Simulation summary

Cs3AuPb4 (Pmmn) was studied in r2SCAN, where its formation enthalpy equals -0.40 eV/atom.
tetragonal Co3Al2Si (No. 123) was studied in r2SCAN, where its resistivity–mean free path product along the worst axis equals 17.0 ×10⁻¹⁶ Ω m² and its degree of spin polarization of the current equals 40 %.
triclinic KHg2PdF8 (No. 2) was studied in r2SCAN, where its V_zz(K) equals 1.92 ×10²¹ V/m², its asymmetry parameter η of the K EFG tensor equals 0.39, its modulus of the potassium nuclear quadrupole coupling e²Qq/h equals 2.80 MHz and its maximum potassium nuclear quadrupole resonance (NQR) frequency equals 1.43 MHz.
rhombohedral Y8CTe4S3 (No. 166) was studied in r2SCAN, where its interband ε_2 at 0.5 eV equals 23, its interband ε_2 at 0.75 eV equals 24, its interband ε_2 at 1 eV equals 18, its interband ε_2 at 1.25 eV equals 12, its interband ε_2 at 1.5 eV equals 8.7 and its interband ε_2 at 2 eV equals 9.1.
Within r²SCAN+rVV10, triclinic Sc2Se5O13 (No. 2) is found to have a formation enthalpy of -1.62 eV/atom.
Within HSE06, triclinic C8H7Br3N2O3 (No. 2) is found to have a calculated smallest direct band-gap energy E_g,dir of 4.09 eV and a bandgap calculated with spin–orbit coupling (SOC) of 4.09 eV.
Within r2SCAN, tetragonal Zr4SnSi (No. 124) is found to have an average Bader volume of Zr of 19.3 Å³, an average Bader volume of Sn of 26.9 Å³ and an average Bader volume of Si of 22.8 Å³.
monoclinic Ca2ZnGa6 (No. 12) was studied in r2SCAN, where its Zn 3d PDOS per atom integrated over occupied states equals 9.9, its centre of gravity of the occupied Zn 3d states with respect to the Fermi energy equals -7.74 eV, its Ga 4s PDOS per atom integrated over occupied states equals 1.3, its centre of gravity of the occupied Ga 4s states with respect to the Fermi energy equals -6.08 eV, its Ga 4p PDOS per atom integrated over occupied states equals 2.4 and its centre of gravity of the occupied Ga 4p states with respect to the Fermi energy equals -3.45 eV.
Within r2SCAN, orthorhombic Sr3In2Al2 (No. 71) is found to have an average Bader volume of Sr of 23.2 Å³, an average Bader volume of In of 50.2 Å³ and an average Bader volume of Al of 29.1 Å³.
Within r²SCAN+rVV10, monoclinic C14H20O3S (No. 5) is found to have a hole effective mass along [101] of 8.4 m₀ and an effective mass of holes at 27° to the ab-plane normal of 17 m₀.
Within r²SCAN+rVV10, orthorhombic Cs3RhO3 (No. 63) is found to have a DOS effective mass m_d* of the conduction band of 7.3 m₀, an effective density of states in the conduction band at 300 K of 4.9e+20 per cm³, an energy of the next conduction band above the lowest one of 0.00 eV, a hole effective mass m_p* of 5.5 m₀, a m*_DOS,h of 8.9 m₀ and a valence-band effective DOS at 300 K of 6.6e+20 per cm³.
Within r2SCAN, trigonal NaAcFeH6 (No. 156) is found to have an energy above the convex hull of 0.0 meV/atom, an E_coh per atom of 2.99 eV/atom, a mass per unit volume of 5.52 g/cm³ and a formation enthalpy with spin-orbit coupling of -0.403 eV/atom.
Within r2SCAN, SrY5Zn6 (Cmmm) is found to have a Sr 4d PDOS at E_F (states/eV/Sr atom) of 0.60, an Y 4d PDOS at E_F (states/eV/Y atom) of 1.12 and a Zn 3d PDOS at E_F (states/eV/Zn atom) of 0.014.
green phase BaYb2CuO5 was studied in r²SCAN+U, where its Cu 3d PDOS per atom integrated over occupied states equals 9.2, its centre of gravity of the occupied Cu 3d states with respect to the top of the valence band equals -3.77 eV, its O 2p PDOS per atom integrated over occupied states equals 5.1 and its centre of gravity of the occupied O 2p states with respect to the top of the valence band equals -2.32 eV.
rhombohedral MgHfZn17 (No. 160) was studied in r2SCAN, where its mean atomic volume equals 14.9 Å3/atom.
Within r²SCAN+U, Ba3CoRu2O9 (Cmcm) is found to have a CBM effective mass of 26.00 m₀.